At the HSE level, AgAuS in C2/m shows a calculated VBM–CBM gap of 1.68 eV.
At the HSE level, GaAgRb₂F₆ in Fm-3m shows a calculated VBM–CBM gap of 4.58 eV.
According to GW (G0W0@r2SCAN), K2TeS2 in Imm2 has a calculated VBM–CBM gap of 2.45 eV.
As measured, BaS (NaCl type, Fm-3m) has a band gap of 3.81 eV (single crystal, 2 K, indirect, X conduction band to Gamma valence band). At the r²SCAN level, BaS in P6₃/mmc shows a calculated VBM–CBM gap of 2.48 eV.
At the HSE level, Na₂CsSb in Pmmn shows a calculated VBM–CBM gap of 1.01 eV.
At the HSE level, TaK₃Se₄ in I-43m shows a calculated VBM–CBM gap of 2.84 eV.
According to r²SCAN, RhRu₃B₆ in P-6m2 has a calculated VBM–CBM gap of 0.00 eV.
According to r2SCAN+rVV10, GeP₂S in Pmn2₁ has a calculated VBM–CBM gap of 0.61 eV.
At the HSE level, TcAlSi in C2/m shows a calculated VBM–CBM gap of 1.01 eV.
At the HSE level, Cs2Te3 in Cmc21 shows a calculated VBM–CBM gap of 1.16 eV.
At the HSE level, AuAgI₂Cl₂ in C2/c shows a calculated VBM–CBM gap of 1.53 eV.
According to HSE, Pb₃SrO₆ in R3 has a calculated VBM–CBM gap of 0.98 eV.
According to HSE, TaMg₂N₃ in Cmc2₁ has a calculated VBM–CBM gap of 4.17 eV.
At the HSE level, Y₂CaH₄O₂ in I4/mmm shows a calculated VBM–CBM gap of 1.68 eV.
Measurements on InSe (phase not stated) find a band gap of 1.2 eV. At the HSE level, InSe in C2/m shows a calculated VBM–CBM gap of 1.39 eV.
In experiments on MgTe (P63mc), the band gap is 3.49 eV (β, wurtzite, direct). According to DD-RSH-CAM with spin-orbit coupling, wurtzite MgTe in P6₃mc has a calculated VBM–CBM gap of 3.79 eV.